Calculated properties

Crystal  Case  Theory  Remark  C_Q(⁶⁷Zn) [MHz]
low-density a-InGaZnO4 (ρ = 5.24 g/cm³)  Zn atom (bonded to 3 O; to 4 O without the defect; 3.29 Å from the defect) at interstitial H (charge -1; as H on metal; nearest metals In at 1.9 Å, In at 2.1 Å, Ga at 3.1 Å, Zn at 3.3 Å and Zn at 3.5 Å)  LAK on r2SCAN geometries  such values missed their lab check; a learned potential made the glass; usually not the lowest form at this charge  47.2